Simulation summary

Compound & Space group & Case & Method & Result \\
\hline
Cu2ZrSe3 & C2/m & - & HSE06 hybrid DFT & ρ 5.868 g cm⁻³; average nearest-neighbor distance 2.448 angstrom; a-axis lattice constant 19.30 angstrom; lattice constant b 3.889 angstrom; c lattice constant 6.905 angstrom; lattice parameter β (conventional cell) 96.17 degrees \\
NaLi2GaI4 & I4/mmm & - & r2SCAN meta-GGA & ρ 4.036 g cm⁻³; average nearest-neighbor distance 3.145 angstrom; a-axis lattice constant 6.317 angstrom; c lattice constant 12.67 angstrom; mean interatomic distance between sodium and its 6 nearest neighbouring atoms 3.146 angstrom; mean interatomic distance between lithium and its 6 nearest neighbouring atoms 3.161 angstrom \\
Mg2HfZrCu4 & P4/mmm & - & r2SCAN meta-GGA & ρ 7.517 g cm⁻³; average nearest-neighbor distance 2.730 angstrom; a-axis lattice constant 4.470 angstrom; c lattice constant 6.330 angstrom; mean bond length between the Cu site and its 8 nearest neighbours 2.739 angstrom \\
Ca2LaNbO6 & I4/m & - & HSE06 hybrid DFT & ρ 4.698 g cm⁻³; average nearest-neighbor distance 2.115 angstrom; a-axis lattice constant 5.833 angstrom; c lattice constant 8.475 angstrom; mean bond length between the Ca site and its 8 nearest neighbours 2.720 angstrom \\
BaGa4Si3 & P4/mmm & - & r2SCAN meta-GGA & ρ 5.093 g cm⁻³; average nearest-neighbor distance 2.636 angstrom; a-axis lattice constant 4.775 angstrom; c lattice constant 7.157 angstrom; average distance from the Si site to its first coordination shell 2.640 angstrom \\
La3GeS2 & P-3m1 & - & r2SCAN meta-GGA & ρ 5.546 g cm⁻³; average nearest-neighbor distance 2.993 angstrom; a-axis lattice constant 4.304 angstrom; c lattice constant 10.33 angstrom; mean bond length between the La site and its 6 nearest neighbours 3.024 angstrom \\
CdZnAl4O8 & R3m & - & HSE06 hybrid DFT & ρ 4.881 g cm⁻³; average nearest-neighbor distance 1.880 angstrom; a-axis lattice constant 5.790 angstrom; c lattice constant 14.54 angstrom; mean interatomic distance between aluminum and its 4 nearest neighbouring atoms 1.886 angstrom \\
Ba2SrCaSb2 & P-4m2 & - & r2SCAN meta-GGA & ρ 4.574 g cm⁻³; average nearest-neighbor distance 3.448 angstrom; a-axis lattice constant 5.071 angstrom; c lattice constant 9.116 angstrom; mean bond length between the Sr site and its 8 nearest neighbours 3.476 angstrom \\
AuRhF4 & Cmmm & - & r²SCAN+D3(BJ) & ρ 6.835 g cm⁻³; average nearest-neighbor distance 2.053 angstrom; a-axis lattice constant 7.638 angstrom; lattice constant b 7.895 angstrom; c lattice constant 3.028 angstrom; mean bond length between the Au site and its 6 nearest neighbours 2.469 angstrom \\
Cd2STe & R-3m & at 2 GPa & r²SCAN+rVV10 & ρ 6.924 g cm⁻³; average nearest-neighbor distance 2.799 angstrom; average distance from the Cd site to its first coordination shell 2.816 angstrom \\
bismuth indate & Cm & - & HSE06 hybrid DFT & ρ 7.524 g cm⁻³; average nearest-neighbor distance 2.087 angstrom; a-axis lattice constant 5.702 angstrom; lattice constant b 5.602 angstrom; c lattice constant 5.161 angstrom; lattice parameter β (conventional cell) 95.47 degrees \\
In5Al2GaN8 & Cm & - & r2SCAN meta-GGA & ρ 6.179 g cm⁻³; average nearest-neighbor distance 1.998 angstrom; a-axis lattice constant 22.15 angstrom; lattice constant b 3.361 angstrom; c lattice constant 5.871 angstrom; lattice parameter β (conventional cell) 95.19 degrees \\